formula; symmetry; system; functional; result
KNaBi2Hf4O12; Pmm2; -; GGA-PBEsol; "crystallographic density D_x 8.309 g/cm^3; mean distance to the closest neighbouring atom 2.103 Å; unit cell dimension a 5.730 Å; length of lattice vector b 8.207 Å; unit-cell parameter c 5.890 Å; mean K–neighbor distance (20 nearest neighbors) 3.212 Å"
NbWS2Se2; P-6m2; phosphorus atom occupying a sulfur lattice site, 1 in every 8 substituted; PBE+D3(BJ); "unit cell dimension a 3.283 Å; unit-cell parameter c 12.27 Å; avg. dopant–NN distance (3 neighbors) 2.447 Å; change in cell volume per atom -0.731 %"